{"formula": "Ba3CaAu2O4Cl2", "sg": "No. 6", "xc": "PBEsol", "formation energy [eV per atom]": -2.11}
{"formula": "HfSnS2Te2", "sg": "P3m1", "xc": "r²SCAN+rVV10", "density of states within about 0.4 eV of the Fermi level [states/eV per atom]": 0.252}
{"formula": "Ba4Au3Zn", "sg": "No. 25", "xc": "LDA", "density of states within about 0.4 eV of the Fermi level [states/eV per atom]": 0.689}
{"formula": "Mn2Co4SiGe", "sg": "No. 123", "xc": "WC", "density of states within about 0.4 eV of the Fermi level [states/eV per atom]": 0.386, "spin polarisation near the Fermi level [%]": 62.88, "largest spin moment on one atom [μB]": 2.948}
{"formula": "Ca2AgN", "sg": "Cmcm", "case": "neutral B interstitial, 32-atom cell, from the pure elements", "xc": "mBEEF", "remark": "doubtful: it includes the strain energy of another functional's geometry", "formation energy [eV]": 0.55}
{"formula": "Cd2HgSe2Te", "sg": "No. 156", "case": "substitutional sulfur impurity at the tellurium site, 1 in 4", "xc": "rSCAN", "remark": "doubtful: it includes the strain energy of another functional's geometry", "substitution energy [eV]": -0.23}
{"formula": "AuZnGe", "sg": "No. 216", "case": "substitutional aluminum impurity at the zinc site, 1 in 8", "xc": "HSE06", "remark": "doubtful", "substitution energy [eV]": -0.47}
{"formula": "Ta3C2N", "sg": "No. 40", "xc": "PBEsol", "volume [Å³ per atom]": 11.7}
{"formula": "Co3Ga2Ge", "sg": "No. 65", "case": "substitutional arsenic impurity at the germanium site, 1 in 4", "xc": "PBEsol", "density of states within about 0.4 eV of the Fermi level [states/eV per atom]": 0.571, "spin polarisation near the Fermi level [%]": 10.24, "net spin moment of the cell [μB]": 6.573, "largest spin moment on one atom [μB]": 0.610}
{"formula": "Sr6ZrO8", "sg": "No. 225", "xc": "LDA+SOC", "calculated widest gap near the Fermi level [eV]": 3.634, "calculated gap between filled and empty levels [eV]": 3.634}
{"formula": "Y2RuF2", "sg": "No. 139", "case": "(100) facet, 3.5 Å film", "xc": "r2SCAN", "density of states within about 0.2 eV of the Fermi level [states/eV per atom]": 0.196}
{"formula": "BaIrO3", "sg": "P63mc", "xc": "rVV10", "formation energy [eV per atom]": -1.82}